Computed values

Compound, Case, Theory, Remark, Result
CHOH on Si-terminated hexagonal MoSi2(10-11), -, r2SCAN+rVV10//rev-vdW-DF2, the same calculation in rev-vdW-DF2 missed its lab check, formation energy w.r.t. CH4(g) + H2O(g) + H2(g) 1.39 eV
CH3C(C)C(CH)CH2 adsorbate on Ru(10-15), -, rev-vdW-DF2, this method missed its lab check, energy of formation from CH4(g) and H2(g) 4.41 eV
CCHCHC(C)C adsorbate on Ir(211), -, RPBE//rev-vdW-DF2, the same calculation in rev-vdW-DF2 missed its lab check, energy of formation from CH4(g) and H2(g) 8.31 eV
Hf(N(CH3)2)2(NH3)Cp adsorbed on Hf/N-terminated HfN(100), -, RPBE//rev-vdW-DF2, the same calculation in rev-vdW-DF2 missed its lab check; the program warned about an electronic state, "E_form using solid Hf and CH4, NH3 and H2 gases as references 9.83 eV"
CN on the (321) surface of molybdenum precovered with 9.0 carbon atoms per nm², 1.11 nm² of surface per periodic cell, RPBE//rev-vdW-DF2, "the same calculation in rev-vdW-DF2 missed its lab check on clean surfaces; the surface itself rearranges; the layer rearranges into a higher form than its reference, and a lower one may exist; the search may have missed a lower arrangement of the layer; may include a further rebuilding of the surface", formation energy w.r.t. CH4(g) + NH3(g) + H2(g) 1.74 eV; adsorption energy difference from the bare surface (positive if weaker) 0.66 eV
interstitial O in amorphous In-Zn oxide (In:Zn = 1:3), "at a site where it rests at charge 0 as a peroxide ion, with O bonded to Zn at 1.95 Å, In at 2.21 Å, and O bonded to Zn at 1.95 Å, Zn at 2.06 Å, Fermi level at the conduction band minimum, against ½O2", HSE06, "a learned potential made the glass; not checked against measurements, and a related check on crystals missed; one site in one model; includes a lasting rearrangement of the glass", formation energy at charge -2 -0.08 eV
Ga vacancy near the interface of Al2O3 on GaN(0001), "0.8 Å into the GaN from interface 1, the Ga face, (0001), of GaN against Al2O3, at a site bonded to 3 N + 1 O, Fermi level at the VBM of GaN, against α-Ga", HSE06, one site in one model; includes a wider rearrangement of the stack; not converged with the cell's size; a hybrid's energy for a metal is a doubtful reference; not checked against measurements, formation energy of the defect with charge q = -2 10.19 eV; formation energy of the defect with charge q = -3 12.37 eV
interstitial O in amorphous In-Ga oxide (In:Ga = 1:1), "at a site where it rests at charge 0 as a peroxide ion, with O bonded to Ga at 1.91 Å, In at 2.34 Å, and O bonded to In at 2.13 Å, In at 2.28 Å, Fermi level at the conduction band minimum, against ½O2", HSE06 (relaxed in HSE06), "a learned potential made the glass; not checked against measurements, and a related check on crystals missed; one site in one model; includes a lasting rearrangement of the glass", formation energy at charge 0 0.99 eV; formation energy at charge -1 0.00 eV; formation energy at charge -2 -1.48 eV